{"formula": "SnNaSb", "sg": "R3̄m, No. 166", "xc": "DFT (r2SCAN)", "density [g/cm³]": 4.56, "energy above competing phases [meV/atom]": -19, "cohesive energy [eV/atom]": 2.60}
{"formula": "In₂MgSe₄", "sg": "I4̄2m, No. 121", "xc": "QSGW", "computed band gap [eV]": 2.93}
{"formula": "PtTeCl", "sg": "P21/c", "case": "no spin", "xc": "r2SCAN+D4", "density [g/cm³]": 7.68}
{"formula": "Li3Fe2O5", "sg": "C2/m", "xc": "r2SCAN+U", "density [g/cm³]": 4.11, "energy above competing phases [meV/atom]": 8}